Computed values

compound & symmetry & method & remark & undoped conductivity over relaxation time (600 K) [×10¹⁸ per Ω m s] & undoped conductivity over relaxation time (900 K) [×10¹⁸ per Ω m s] \\
\hline
AuRhS$_{2}$ & R-3m & r²SCAN + spin-orbit coupling & The undoped crystal's own electrons and holes change the coefficient by 10 μV/K or more up to 10¹⁸ per cm³ at 600 K and up to 10¹⁹ at 900 K, and the second set's often at heavier doping and lower temperature too. Those values, of which some even have their sign reversed, hang on the gap, and on giving electrons and holes the same relaxation time. r2SCAN usually makes a gap too narrow. HSE06 gives these bands a gap of 1.53 eV & 0.0051 & 0.15 \\